We ran r²SCAN on hole self-trapping in orthorhombic BaOHBr in Pnma and found that its trapping energy is 1.10 eV, its level above valence band is 3.28 eV, its distortion energy is 2.18 eV and its hopping barrier is 0.23 eV.